{"formula": "aqueous conversion of [Zr(C6H6NO6)(OH)(H2O)3] (dodecahedral, singlet, ligand bound by 1 amine N and 3 carboxyl O) to [Zr(C6H6NO6)(OH)(H2O)2] (capped octahedral, singlet, ligand bound by 1 amine N and 3 carboxyl O)", "case": "balanced by liquid water; ligand, in any protonation state: nitrilotriacetate", "xc": "PBE0-D3(BJ)/SMD//B3LYP-D4 with no outer waters", "remark": "not checked against measurements", "ΔG°(25 °C) [kJ mol⁻¹]": -7.7}
{"formula": "aqueous conversion of [Sn(NH2OH)(H2O)4]²⁺ (roughly square pyramidal, singlet, ligand bound by 1 O on N, protonated at amine N) to [Sn(NH2OH)(H2O)5]²⁺ (pentagonal pyramidal, singlet, ligand bound by 1 O on N, protonated at amine N)", "case": "balanced by liquid water; ligand, in any protonation state: hydroxylamine", "xc": "LC-ωPBE-D3(BJ)/SMD//B3LYP-D4 with no outer waters", "remark": "not checked against measurements", "ΔG°(25 °C) [kJ mol⁻¹]": 9.9}
{"formula": "aqueous conversion of [TeF3(OH)] (seesaw, singlet) to [TeF3(OH)(H2O)] (square pyramidal, singlet)", "case": "equation balanced using liquid H2O", "xc": "r²SCAN-D4/SMD//B3LYP-D4 with no outer waters", "remark": "not checked against measurements", "ΔG°(25 °C) [kJ mol⁻¹]": -0.5}
{"formula": "aqueous conversion of [B(H3SiO4)2(OH)] (trigonal planar, singlet, ligand bound by 2 O, protonated at O ×6) to [B(H3SiO4)2(OH)(H2O)] (tetrahedral, singlet, ligand bound by 2 O, protonated at O ×6)", "case": "balanced by liquid water; ligand, in any protonation state: silicate", "xc": "r²SCAN-D4/SMD//B3LYP-D4 with no outer waters", "remark": "not checked against measurements", "ΔG°(25 °C) [kJ mol⁻¹]": 24.5}
{"formula": "aqueous conversion of [Fe(C2H5O7P2)(H2O)4]⁻ (octahedral, quintet, ligand bound by 2 phosphoryl O, protonated at alcohol O and phosphoryl O) to [Fe(C2H5O7P2)(H2O)5]⁻ (octahedral, quintet, ligand bound by 1 phosphoryl O, protonated at alcohol O and phosphoryl O)", "case": "balanced by liquid water; ligand, in any protonation state: 1-hydroxyethane-1,1-diphosphonate", "xc": "r²SCAN-D4/SMD//B3LYP-D4 with no outer waters", "remark": "not checked against measurements", "ΔG°(25 °C) [kJ mol⁻¹]": 9.9}
{"formula": "the aqueous conversion of [Mg(C2H4NO2)(OH)(H2O)3] (octahedral, singlet, ligand bound by 1 amine N and 1 carboxyl O) to [Mg(C2H4NO2)(OH)(H2O)4] (octahedral, singlet, ligand bound by 1 carboxyl O)", "case": "balanced by liquid water; ligand, in any protonation state: glycinate", "xc": "r²SCAN-D4/SMD//B3LYP-D4 with no outer waters", "remark": "not checked against measurements", "ΔG°(25 °C) [kJ mol⁻¹]": 11.3}
{"formula": "aqueous conversion of [Sc(C2HO4)(H2O)5]²⁺ (distorted pentagonal bipyramidal, singlet, ligand bound by 2 carboxyl O, protonated at carboxyl O) to [Sc(C2HO4)(H2O)7]²⁺ (dodecahedral, singlet, ligand bound by 1 carboxyl O, protonated at carboxyl O)", "case": "balanced by liquid water; ligand, in any protonation state: oxalate", "xc": "ωB97M-V/SMD//B3LYP-D4 with no outer waters", "remark": "not checked against measurements", "ΔG°(25 °C) [kJ mol⁻¹]": 33.4}
{"formula": "aqueous conversion of [Y(SO4)(OH)(H2O)6] (dodecahedral, singlet, ligand bound by 1 sulfuryl O) to [Y(SO4)(OH)(H2O)5] (pentagonal bipyramidal, singlet, ligand bound by 1 sulfuryl O)", "case": "balanced by liquid water; ligand, in any protonation state: sulfate", "xc": "PBE0-D3(BJ)/SMD//B3LYP-D4 with no outer waters", "remark": "not checked against measurements", "ΔG°(25 °C) [kJ mol⁻¹]": 10.2}
{"formula": "the aqueous conversion of [TiO(C2H4NO2)2(OH)]⁻ (distorted octahedral, singlet, ligand bound by 2 amine N and 2 carboxyl O) to [Ti(C2H4NO2)2(OH)3]⁻ (octahedral, singlet, ligand bound by 2 amine N and 1 carboxyl O)", "case": "balanced by liquid water; ligand, in any protonation state: glycinate", "xc": "r²SCAN-D4/SMD//B3LYP-D4 with no outer waters", "remark": "not checked against measurements", "ΔG°(25 °C) [kJ mol⁻¹]": 16.6}
{"formula": "the aqueous conversion of [Ba(C4H4O6)(OH)(H2O)5]⁻ (distorted dodecahedral, singlet, ligand bound by 2 carboxyl O, protonated at alcohol O ×2) to [Ba(C4H4O6)(OH)(H2O)6]⁻ (tricapped trigonal prismatic, singlet, ligand bound by 2 alcohol OH, protonated at coordinated alcohol O ×2)", "case": "balanced by liquid water; ligand, in any protonation state: L-tartrate", "xc": "r²SCAN-D4/SMD//B3LYP-D4 with no outer waters", "remark": "not checked against measurements", "ΔG°(25 °C) [kJ mol⁻¹]": 23.5}
{"formula": "aqueous conversion of [Hg(C2H3N3)2(H2O)3]²⁺ (distorted square pyramidal, singlet, ligand bound by 2 ring N, protonated at ring N ×2) to [Hg(C2H3N3)2(H2O)]²⁺ (T-shaped, singlet, ligand bound by 2 ring N, protonated at ring N ×2)", "case": "balanced by liquid water; ligand, in any protonation state: 1,2,4-triazole", "xc": "r²SCAN-D4/SMD//B3LYP-D4 with no outer waters", "remark": "not checked against measurements; a structure keeps a stray imaginary mode", "ΔG°(25 °C) [kJ mol⁻¹]": -3.2}
{"formula": "aqueous conversion of [Co(C2H3O2)(OH)(H2O)4]⁺ (octahedral, singlet, ligand bound by 1 carboxyl O) to [Co(C2H3O2)(OH)(H2O)3]⁺ (octahedral, singlet, ligand bound by 2 carboxyl O)", "case": "balanced by liquid water; ligand, in any protonation state: acetate", "xc": "ωB97M-V/SMD//B3LYP-D4 with no outer waters", "remark": "not checked against measurements", "ΔG°(25 °C) [kJ mol⁻¹]": 6.9}
{"formula": "aqueous conversion of [Sn(HPO4)(OH)(H2O)]⁻ (distorted trigonal pyramidal, singlet, ligand bound by 1 phosphoryl O, protonated at phosphoryl O) to [Sn(H2PO4)(OH)2]⁻ (trigonal pyramidal, singlet, ligand bound by 1 phosphoryl O, protonated at phosphoryl O ×2)", "case": "balanced by liquid water; ligand, in any protonation state: phosphate", "xc": "LC-ωPBE-D3(BJ)/SMD//B3LYP-D4 with no outer waters", "remark": "not checked against measurements", "ΔG°(25 °C) [kJ mol⁻¹]": -4.8}
{"formula": "the aqueous conversion of [TiO(C3H3O4)(H2O)3]⁺ (distorted octahedral, singlet, ligand bound by 2 carboxyl O, protonated at carboxyl O) to [Ti(C3H3O4)(OH)2(H2O)3]⁺ (octahedral, singlet, ligand bound by 1 carboxyl O, protonated at carboxyl O)", "case": "balanced by liquid water; ligand, in any protonation state: malonate", "xc": "ωB97M-V/SMD//B3LYP-D4 with no outer waters", "remark": "not checked against measurements", "ΔG°(25 °C) [kJ mol⁻¹]": 6.7}
{"formula": "the aqueous conversion of [Sc(C2H7O7P2)(H2O)6]²⁺ (square antiprismatic, singlet, ligand bound by 2 phosphoryl O, protonated at alcohol O and phosphoryl O ×3) to [Sc(C2H7O7P2)(H2O)5]²⁺ (capped trigonal prismatic, singlet, ligand bound by 2 phosphoryl O, protonated at alcohol O and phosphoryl O ×3)", "case": "balanced by liquid water; ligand, in any protonation state: 1-hydroxyethane-1,1-diphosphonate", "xc": "ωB97M-V/SMD//B3LYP-D4 with no outer waters", "remark": "not checked against measurements", "ΔG°(25 °C) [kJ mol⁻¹]": -4.9}
{"formula": "aqueous conversion of [Zn(NO3)3(H2O)3]⁻ (octahedral, singlet, ligand bound by 3 O) to [Zn(NO3)3(H2O)]⁻ (tetrahedral, singlet, ligand bound by 3 O)", "case": "balanced by liquid water; ligand, in any protonation state: nitrate", "xc": "ωB97M-V/SMD//B3LYP-D4 with 12 explicit outer waters and a learned potential's vibrations", "remark": "not checked against measurements; unsure by about 10 kJ/mol", "ΔG°(25 °C) [kJ mol⁻¹]": 31.0}